Computed values

- zinc-blende InP, Te-on-P substitution, charge state +1, free-carrier scattering neglected, defect concentration 1 × 10²⁰ cm⁻³: HSE06 (partly with r2SCAN force constants) + T-matrix and Boltzmann transport (remark: the same calculation in r2SCAN missed its lab check on dopants that give free carriers; the defect's scattering is probably a little low) κ_lat at room temperature with boundary scattering (L = 20 nm) 4.01 W/(m K), κ_lat at room temperature with boundary scattering (L = 100 nm) 8.99 W/(m K), κ_lat at room temperature with boundary scattering (L = 1000 nm) 17.2 W/(m K)
- cubic BP, Ga-on-B substitution, charge q = 0, n_def = 1×10²⁰ cm⁻³: PBEsol (partly with r2SCAN force constants) + T-matrix and Boltzmann transport (remark: the same calculation in r2SCAN missed its lab check) κ_lat at room temperature with boundary scattering (L = 20 nm) 26.3 W/(m K), κ_lat at room temperature with boundary scattering (L = 100 nm) 57.7 W/(m K), κ_lat at room temperature with boundary scattering (L = 1000 nm) 96.2 W/(m K)
- Ge-I, Br at a substitutional site, charge state +1, free-carrier scattering neglected, defect concentration 1 × 10²⁰ cm⁻³: r2SCAN + T-matrix and Boltzmann transport (remark: this method missed its lab check on dopants that give free carriers; rough, as its electronic state depends on the k-points; rough, as an atom is too loosely held to be harmonic) κ_lat at room temperature with boundary scattering (L = 20 nm) 6.27 W/(m K), κ_lat at room temperature with boundary scattering (L = 100 nm) 10.6 W/(m K), κ_lat at room temperature with boundary scattering (L = 1000 nm) 15.7 W/(m K)
- wurtzite GaN, vacancy on N's site, q = +1, w/o free-carrier scattering, directional avg.: r2SCAN + T-matrix and Boltzmann transport (remark: this method missed its lab check on dopants that give free carriers; the defect's scattering is probably a little low; a lower structure may have been missed; this charge state may not be the stable one) lattice contribution to the thermal conductivity at room temperature with 1 × 10¹⁷ defects per cm³ 239 W/(m K), phonon thermal conductivity at room temperature and a defect density of 1 × 10¹⁸ cm⁻³ 231 W/(m K), 300 K lattice thermal conductivity at a defect density of 1E19 cm-3 185 W/(m K), κ_latt(300 K) at a defect concentration of 1×10²⁰ cm⁻³ 93.5 W/(m K), κL at room temperature with 1 × 10²¹ defects/cm³ 34.2 W/(m K)
- zinc-blende GeSi (F-43m), B on Si's site, ordered model, charge -1, no free-carrier scattering, 1e20 defects/cm³: r2SCAN + T-matrix and Boltzmann transport (remark: this method missed its lab check on dopants that give free carriers; the real, disordered material conducts heat much less well) lattice thermal conductivity at room temperature with defect scattering from the mass difference only 120 W/(m K), lattice thermal conductivity at room temperature with defect scattering from force-constant changes only 106 W/(m K)
- ZnInGaO4 (R3m), N on O's site, ordered model, (3 Ga + 1 Zn)-coordinated O site, neutral, 1 unpaired electron, 1e20 defects/cm³, averaged over directions: r2SCAN + T-matrix and Boltzmann transport (remark: this method missed its lab check; leaves out scattering by the defect's spin or reorientation; the real, disordered material conducts heat much less well) lattice thermal conductivity at room temperature with defect scattering from the mass difference only 24.8 W/(m K), lattice thermal conductivity at room temperature with defect scattering from force-constant changes only 24.3 W/(m K)
- β-Ga2O3, Pt-on-Ga substitution, Ga_oct site, charge state +1, n_def = 1 × 10²⁰ cm⁻³, scattering by free carriers not included, isotropic average: PBEsol (partly with r2SCAN force constants) + T-matrix and Boltzmann transport (remark: the same calculation in r2SCAN missed its lab check on dopants that give free carriers; the defect's scattering is probably a little low) lattice thermal conductivity at room temperature with defect scattering from force-constant changes only 16.0 W/(m K)
- m-HfO2, Li interstitial, direction-averaged, q = +1, n_def = 1e20 cm⁻³, carrier-phonon scattering not included: r2SCAN + T-matrix and Boltzmann transport (remark: this method missed its lab check on dopants that give free carriers; the defect's scattering is probably a little low; the host's anharmonic force constants fit less well than usual) κ_lat at room temperature with boundary scattering (L = 20 nm) 5.00 W/(m K), κ_lat at room temperature with boundary scattering (L = 100 nm) 7.68 W/(m K), κ_lat at room temperature with boundary scattering (L = 1000 nm) 10.7 W/(m K)
- 4H-SiC, Er-on-Si substitution, 4H phase, silicon k position, q = -1, 1×10²⁶ defects/m³, orientation-averaged, no scattering by free electrons or holes: PBEsol (partly with r2SCAN force constants) + T-matrix and Boltzmann transport (remark: the same calculation in r2SCAN missed its lab check on dopants that give free carriers; the defect's scattering is probably a little low; from a small supercell, whose images affect the defect strongly) lattice thermal conductivity at room temperature with defect scattering from force-constant changes only 195 W/(m K)
- cubic diamond (C), Mo interstitial, uncharged: HSE06 (partly with r2SCAN force constants) + T-matrix and Boltzmann transport (remark: the same calculation in r2SCAN missed its lab check; from a small supercell, whose images affect the defect strongly) lattice contribution to the thermal conductivity at room temperature with 1 × 10¹⁷ defects per cm³ 2570 W/(m K), phonon thermal conductivity at room temperature and a defect density of 1 × 10¹⁸ cm⁻³ 2310 W/(m K), 300 K lattice thermal conductivity at a defect density of 1E19 cm-3 1420 W/(m K), κ_latt(300 K) at a defect concentration of 1×10²⁰ cm⁻³ 444 W/(m K)
- c-Si, Pt interstitial, charge q = 0, n_def = 1×10²⁰ cm⁻³: HSE06 (partly with r2SCAN force constants) + T-matrix and Boltzmann transport (remark: the same calculation in r2SCAN missed its lab check; from a small supercell, whose images affect the defect strongly; rough, as an atom is too loosely held to be harmonic) κ_lat at room temperature with boundary scattering (L = 20 nm) 12.7 W/(m K), κ_lat at room temperature with boundary scattering (L = 100 nm) 22.9 W/(m K), κ_lat at room temperature with boundary scattering (L = 1000 nm) 32.2 W/(m K)
- wurtzite BeO (P63mc), In on Be's site, charge -1, no free-carrier scattering, 1e20 defects/cm³, averaged over directions: r2SCAN + T-matrix and Boltzmann transport (remark: this method missed its lab check on dopants that give free carriers) lattice thermal conductivity at room temperature with defect scattering from the mass difference only 184 W/(m K)
- bixbyite In2O3 (Ia-3), Au on In's site, S6-symmetric In site, charge +2, no free-carrier scattering: HSE06 (partly with r2SCAN force constants) + T-matrix and Boltzmann transport (remark: the same calculation in r2SCAN missed its lab check on dopants that give free carriers; the defect's scattering is probably a little low) lattice contribution to the thermal conductivity at room temperature with 1 × 10¹⁷ defects per cm³ 12.8 W/(m K), phonon thermal conductivity at room temperature and a defect density of 1 × 10¹⁸ cm⁻³ 12.7 W/(m K), 300 K lattice thermal conductivity at a defect density of 1E19 cm-3 12.6 W/(m K), κ_latt(300 K) at a defect concentration of 1×10²⁰ cm⁻³ 11.7 W/(m K), κL at room temperature with 1 × 10²¹ defects/cm³ 7.84 W/(m K)
- zinc-blende GaAs (F-43m), Sb-on-As substitution, uncharged: r2SCAN + T-matrix and Boltzmann transport (remark: this method missed its lab check) lattice contribution to the thermal conductivity at room temperature with 1 × 10¹⁷ defects per cm³ 42.6 W/(m K), phonon thermal conductivity at room temperature and a defect density of 1 × 10¹⁸ cm⁻³ 42.5 W/(m K), 300 K lattice thermal conductivity at a defect density of 1E19 cm-3 41.4 W/(m K), κ_latt(300 K) at a defect concentration of 1×10²⁰ cm⁻³ 34.8 W/(m K), κL at room temperature with 1 × 10²¹ defects/cm³ 19.7 W/(m K)
- wurtzite AlN, Bi-on-Al substitution, direction-averaged, q = +2, n_def = 1e20 cm⁻³, carrier-phonon scattering not included: r2SCAN + T-matrix and Boltzmann transport (remark: this method missed its lab check on dopants that give free carriers; the defect's scattering is probably a little low) κ_lat at room temperature with boundary scattering (L = 20 nm) 27.8 W/(m K), κ_lat at room temperature with boundary scattering (L = 100 nm) 54.8 W/(m K), κ_lat at room temperature with boundary scattering (L = 1000 nm) 78.3 W/(m K)
- BN (F-43m), La on B's site, neutral, 1e20 defects/cm³: HSE06 (partly with r2SCAN force constants) + T-matrix and Boltzmann transport (remark: the same calculation in r2SCAN missed its lab check; from a small supercell, whose images affect the defect strongly) lattice thermal conductivity at room temperature with defect scattering from the mass difference only 341 W/(m K), lattice thermal conductivity at room temperature with defect scattering from force-constant changes only 351 W/(m K)